Computed values

Q: What does HSE06 ΔSCF on r2SCAN geometries give for the In_{P} defect in InP (charge +4, atom: P with 5 In at 2.56 to 2.88 Å, 2.9 Å from the defect) (remark: such values missed their lab check, which had only other elements; one k-point can split like atoms by about 0.3 eV)?
A: The P 2p core-electron binding energy shift (ΔCEBE) relative to the pristine lattice is 1.20 eV.

Q: What does r2SCAN ΔSCF give for P on Si's site next to Y on Zr's site in ZrSiO4 (I41/amd) (charge 0, atom: P with 4 O at 1.53 to 1.55 Å, part of the defect) (remark: such values missed their lab check, which had only other elements)?
A: The ΔEB(P 2p) relative to P_Si (q = +1) is -0.40 eV, the initial-state component of the P 2p XPS chemical shift, referenced to phosphorus substituting for silicon in the +1 charge state is -0.43 eV and the final-state component of the P 2p CLS (vs. P_Si with q = +1) is 0.03 eV.